{"formula": "PdIrO4", "sg": "Cmmm, No. 65", "case": "ε_biax = +0.75% in the (001) plane", "xc": "SevenNet-0 (machine-learned potential)", "volume per atom [Å³ per atom]": 11.3}
{"formula": "MoW3N4", "sg": "P3m1, No. 156", "xc": "AM05", "D(E) averaged from about 0.2 eV below to about 0.2 eV above E_F [states/eV per atom]": 0.625}
{"formula": "Mo2WSe2Te4", "sg": "P3m1, No. 156", "case": "ε_biax = -2% in the (0001) plane", "xc": "DFT (LDA)", "volume per atom [Å³ per atom]": 22.4}
{"formula": "SnGe2Pb5", "sg": "R3m", "xc": "MS2", "D(E) averaged from about 0.2 eV below to about 0.2 eV above E_F [states/eV per atom]": 0.217}